[DFT-r2SCAN] Co diffusing along the (11-21)[1-100] STGB of hcp Ru (remark: this method missed its lab check): migration barrier of the pair of substitutional Co and a vacancy on Ru sites (along [1-100]) = 1.39 eV, migration barrier of the pair of substitutional Co and a vacancy on Ru sites (along [11-2-6]) = 1.39 eV